DFT results

formula	symmetry	case	theory	result
LiNbO3	R3c	LiNbO3 structure, under uniaxial tensile stress along [10-11]	r²SCAN	Li-O bond length (most elongated bond of this type) under a tensile strain of 8.8% 2.449 angstrom
LiTaO3	R3c	LiNbO3 structure, under uniaxial tensile stress along [2-1-10]	r²SCAN	Li-O bond length (most elongated bond of this type) under a tensile strain of 8.8% 2.550 angstrom; Li-O bond length (most elongated bond of this type) under a tensile strain of 10% 2.702 angstrom; Li-O bond length (most elongated bond of this type) under a tensile strain of 12.5% 2.974 angstrom; Li-O bond length (most elongated bond of this type) under a tensile strain of 15% 3.209 angstrom